Computed values

| Crystal | Symmetry | System | Theory | Frequency at 50% cumulative lattice thermal conductivity for 100 nm grains [1/cm] | Frequency at 90% cumulative lattice thermal conductivity for 100 nm grains [1/cm] |
|---|---|---|---|---|---|
| Fe2BP3O12 | P63/m | at 300 K | r²SCAN+U | 71 | 188 |
| Ce3AlVS7 | P63 | at 600 K | r2SCAN | 45 | 149 |
| magnesium zirconate (MgZrO3) | R3c | at 600 K | r2SCAN | 101 | 312 |
| AgAlCr4Se8 | F-43m | at 600 K | r2SCAN | 44 | 124 |
| Ba2MgAs2 | Cmc21 | at 600 K | r²SCAN+rVV10 | 39 | 96 |
| sodium monophosphide (NaP) | P212121 | at 300 K | r2SCAN | 53 | 155 |
| La4N2Se3 | C2/c | at 300 K | r²SCAN+rVV10 | 55 | 160 |
| perovskite-type copper(II) tantalate | Pmmm | at 600 K | r2SCAN | 78 | 167 |
| Al4TiO8 | C2/m | at 300 K | r2SCAN | 179 | 377 |
| K3B6O10Br | R3m | at 600 K | r2SCAN | 84 | 661 |
| Ac2GeCl2 | P-3m1 | at 300 K | r²SCAN+rVV10 | 46 | 117 |
| Na3Ca3InP4 | P63mc | at 300 K | r2SCAN | 42 | 194 |
| CaMg6VO8 | P4/mmm | at 600 K | r²SCAN+U | 139 | 346 |
| LaZrSbO6 | P312 | at 600 K | r2SCAN | 69 | 269 |
| zircon-type NbBO4 | - | at 600 K | r2SCAN | 149 | 382 |
| nickel sulfate (NiSO4) | P21/m | at 300 K | r²SCAN+U+rVV10 | 82 | 203 |
| Sr4NF5 | Immm | at 300 K | r2SCAN | 75 | 199 |
| BiScIn2O6 | R3 | at 300 K | r2SCAN | 57 | 212 |
| V3MoS8 | Cm | at 600 K | r²SCAN+rVV10 | 121 | 220 |
| Na4TlIn3O8 | R-3m | at 600 K | r2SCAN | 74 | 221 |
| WOF3 | P212121 | at 600 K | r²SCAN+U | 47 | 781 |
| LiScPdGe | F-43m | at 300 K | r2SCAN | 78 | 147 |
| wurtzite gallium phosphide | - | at 300 K | r2SCAN | 100 | 180 |
| Gd3CuSiS7 | P63 | at 600 K | r2SCAN | 44 | 111 |